SmPdSn (Pnma) / r2SCAN, for the best-conducting or the mean polarisation (remark: above a zero of ε1 at 1.19 eV that is too damped to count) / energy of the lowest plasmon for the best-conducting or the mean polarisation: 13.48 eV